Simulation summary

orthorhombic (oIII, Pca2_1) ZrO₂ with 3.12% of its oxygen sites left vacant without charge compensation, (111) film, in-plane strain +2% (biaxial), Zr₃₂O₆₂ cell, uniform P → −P with polar and spacer layers swapped
functional: DFT-LDA
remark: not checked against measurements
ferroelectric switching barrier: 31.6 meV per formula unit
E_reversed − E_initial (dopants fixed in place): 12.2 meV per formula unit
spontaneous polarisation along c, taken as half the switched charge: 52.8 μC/cm2

polar o-HfO₂ co-doped on the cation sublattice with Al (6.25%) and Nb (6.25%), Hf₂₈Al₂Nb₂O₆₄ SQS (one configuration), (001) film strained biaxially by 0%, collective polarization reversal, anions crossing the cation planes, Pbcm-mediated
functional: DFT (PBEsol)
remark: not checked against measurements
ferroelectric switching barrier: 159.7 meV per formula unit
E_reversed − E_initial (dopants fixed in place): 3.4 meV per formula unit
spontaneous polarisation along c, taken as half the switched charge: 73.2 μC/cm2

Ce-substituted Pca2₁ HfO₂, 12.5% of cation sites, Hf₂₈Ce₄O₆₄ SQS (one configuration), (111) film strained biaxially by +2%, collective polarization reversal, anions crossing the cation planes, Pbcm-mediated
functional: r2SCAN+rVV10
remark: not checked against measurements
ferroelectric switching barrier: 171.6 meV per formula unit
E_reversed − E_initial (dopants fixed in place): -7.0 meV per formula unit
spontaneous polarisation along c, taken as half the switched charge: 74.7 μC/cm2
Ps (⊥ film plane): 42.5 μC/cm2

polar orthorhombic (Pca21) ZrO2 with Sn on 6.25% of the cation sites, (001) film at 0% biaxial strain, one quasi-random Zr30Sn2O64 cell, uniform polarization reversal with oxygen crossing the cation planes, through Pbcm
functional: DFT-LDA
remark: not checked against measurements
ferroelectric switching barrier: 131.9 meV per formula unit
E_reversed − E_initial (dopants fixed in place): 0.2 meV per formula unit
spontaneous polarisation along c, taken as half the switched charge: 67.7 μC/cm2

ZrO₂:Nd (Pca2₁, 6.25% cation-site substitution, 1.56% of O sites vacant for charge balance), Zr₃₀Nd₂O₆₃ SQS (one configuration), (111) film strained biaxially by 0%, collective polarization reversal, o-t-o path
functional: DFT-LDA
remark: not checked against measurements
ferroelectric switching barrier: 39.4 meV per formula unit
E_reversed − E_initial (dopants fixed in place): 27.1 meV per formula unit
spontaneous polarisation along c, taken as half the switched charge: 49.0 μC/cm2

non-centrosymmetric orthorhombic Pca21 ZrO₂ co-substituted with N on 3.12% of the anion positions and Cl on 3.12% of the anion positions, unstressed, Zr₃₂O₆₀N₂Cl₂ simulation cell, uniform polarization switching through a tetragonal intermediate structure
functional: DFT-LDA
remark: not checked against measurements
ferroelectric switching barrier: 67.8 meV per formula unit
E_reversed − E_initial (dopants fixed in place): 8.2 meV per formula unit
spontaneous polarisation along c, taken as half the switched charge: 54.1 μC/cm2

polar o-Hf₀.₅Zr₀.₅O₂ co-doped on the cation sublattice with Y (12.5%) and Mo (6.25%), zero stress, one Hf₁₃Zr₁₃Y₄Mo₂O₆₄ SQS supercell, coherent switching, oxygen moving across the cation planes, Pbcm pathway
functional: DFT-LDA
remark: not checked against measurements
ferroelectric switching barrier: 163.0 meV per formula unit
E_reversed − E_initial (dopants fixed in place): 3.5 meV per formula unit
spontaneous polarisation along c, taken as half the switched charge: 70.2 μC/cm2

polar o-HfO₂ co-doped on the cation sublattice with Sc (6.25%) and Mo (3.12%), zero stress, one Hf₂₉Sc₂MoO₆₄ SQS supercell, coherent switching, oxygen moving across the cation planes, Pbcm pathway
functional: DFT (PBEsol)
remark: not checked against measurements
ferroelectric switching barrier: 162.8 meV per formula unit
E_reversed − E_initial (dopants fixed in place): 2.0 meV per formula unit
spontaneous polarisation along c, taken as half the switched charge: 68.3 μC/cm2

wurtzite ZnO:Na (4.17% of cation sites) with compensating O vacancies (2.08% of O sites), stress-free, single Zn₄₆Na₂O₄₇ special quasirandom structure, collective polarization reversal through the hexagonal-BN-like intermediate
functional: DFT-LDA
remark: not checked against measurements
ferroelectric switching barrier: 97.5 meV per formula unit
E_reversed − E_initial (dopants fixed in place): 1.1 meV per formula unit
spontaneous polarisation along c, taken as half the switched charge: 83.9 μC/cm2

polar o-Hf₀.₅Zr₀.₅O₂ co-doped on the cation sublattice with Ba (6.25%) and Ta (12.5%), zero stress, one Hf₁₃Zr₁₃Ta₄Ba₂O₆₄ SQS supercell, coherent switching, oxygen moving across the cation planes, Pbcm pathway
functional: DFT (PBEsol)
remark: not checked against measurements
ferroelectric switching barrier: 88.2 meV per formula unit
E_reversed − E_initial (dopants fixed in place): 2.7 meV per formula unit
spontaneous polarisation along c, taken as half the switched charge: 64.0 μC/cm2

wurtzite AlN co-doped with Zn (8.33% of cation sites) and Zr (8.33% of cation sites), (0001) thin film, 0% epitaxial strain, one Al₄₀Zn₄Zr₄N₄₈ SQS supercell, lowest unconstrained path found for ferroelectric switching of 48 f.u.
functional: DFT-LDA
remark: not checked against measurements
ferroelectric switching barrier: 88.8 meV per formula unit

wurtzite AlN co-doped with Mg (16.7% of cation sites) and Hf (16.7% of cation sites), (0001) thin film, -1% epitaxial strain, one Al₃₂Mg₈Hf₈N₄₈ SQS supercell, lowest unconstrained path found for ferroelectric switching of 48 f.u.
functional: r2SCAN meta-GGA
remark: not checked against measurements
ferroelectric switching barrier: 66.8 meV per formula unit